Within hybrid DFT (HSE06), Cu2 In1 S2 Se1 (No. 9) is found to have a DOS near EF (about ±0.4 eV) of 0.383 states/eV per atom.

Within DFT-PBEsol, niobium incorporated on the zirconium sublattice (next to 3 Si and 4 Zn) in Si1 Zn1 Zr2 (No. 5) (sublattice concentration 1/14) is found to have a DOS near EF (about ±0.4 eV) of 0.652 states/eV per atom.